Computed values

At the r2SCAN level, a phosphorus interstitial defect (P_i) in Al8SbAs7 (F-43m) (ordered phase of the alloy) shows a d_min(P–Al), q = +1 of 2.24 angstrom, a d_min(P–As), q = 0 of 2.26 angstrom and a d_min(P–Al), q = -1 of 2.26 angstrom.